[PBEsol] SiO2(101) (α-cristobalite, 4.9 single silanols/nm²), band of the antisymmetric C-H stretch of CH3 bonded to Si (6 modes per cell) at the reacting site before the step O-SiMe3* + Sn(NMe2)4 → O-Sn(NMe2)3* + SiMe3(NMe2) (earlier: SiMe3(NMe2) binds at O-H and loses NMe2 as HNMe2), in-plane cell area of 1.6 nm² (remark: not checked against measurements): out-of-plane IR intensity per cell = 7.8 km/mol